First-principles data

MACE-MPA-0 (machine-learned potential) gives Ni5Ir (space group P4/mmm) an elastic stiffness coefficient c44 of 147.3 GPa, a Poisson's ratio (Hill) of 0.304, a longitudinal wave velocity of the polycrystalline aggregate of 5.729 km/s, a transverse elastic wave velocity in the polycrystal of 3.038 km/s and a θ_D from the mean sound velocity of 446.1 K.
DFT-r2SCAN predicts that Ir₃CuAl₄ (space group I4/mmm, #139) (I4/mmm order with 50% unlike pairs) has an electronic DOS in a window of about ±0.4 eV centered on the Fermi energy of 0.239 states/eV per atom and a relative energy vs. P4/mmm ordering of 0.056 meV atom⁻¹.
B3LYP gives Ga2TaNbO8 (space group Cmmm) (at 6 GPa) a calculated lowest direct bandgap of 3.607 eV.
PET-MAD-S 1.6 (machine-learned potential) predicts that Nb₂V₂Pt (space group Pm, #6) (Pm order with 55% unlike pairs) has a Hill shear modulus of 55.34 GPa, an isotropic Young's modulus in the Voigt–Reuss–Hill (VRH) scheme of 150.4 GPa, a maximum phonon frequency at Γ (simulation cell) of 303.9 cm⁻¹, a relative energy vs. P2/m ordering of -7.367 meV atom⁻¹, a Poisson's ratio (Hill) of 0.359 and a longitudinal wave velocity of the polycrystalline aggregate of 4.951 km/s.